Calculated properties

| crystal | symmetry | theory | DOS(E<sub>F</sub>) [per eV per atom] |
|---|---|---|---|
| Ba2NiCuAs2 | P-6m2 | DFT-r2SCAN | 0.42 |
| tetragonal Sc<sub>6</sub>MgZr | #123 | DFT-r2SCAN | 1.35 |
| orthorhombic Ba<sub>2</sub>Ag<sub>5</sub>GaAl<sub>4</sub> | #38 | DFT-r2SCAN | 0.34 |
| tetragonal ordered Zr<sub>0.5</sub>Ti<sub>0.5</sub>Ga<sub>3</sub> | #123 | DFT-r2SCAN | 0.47 |
| Tm6CoBi2 | P-62m | r2SCAN+rVV10 | 0.47 |
| Au2Ga13 | P-1 | DFT-r2SCAN | 0.35 |
| YZrRh2 | P4/mmm | DFT-r2SCAN | 0.69 |
| trigonal Mo<sub>3</sub>ReBe<sub>8</sub> | #156 | DFT-r2SCAN | 0.22 |